Simulation summary

## Pb₂(BO₃)I [P321]
DFT-PBE results
heat of formation: -1.57 eV per atom

## BaNiO₂ [P3₁21]
r2SCAN+U results
heat of formation: -1.98 eV per atom

## NdMn₆GaSn₅ [P6̄m2]
DFT (r2SCAN) results
remark: 4f levels left out
calculated bandgap: 0.00 eV

## TlAuS [Pmma]
r2SCAN+rVV10 results
heat of formation: -0.29 eV per atom